ThMo2O8 (thorium molybdate) in P4/mcc by r2SCAN => net magnetic moment 0.00 μB/atom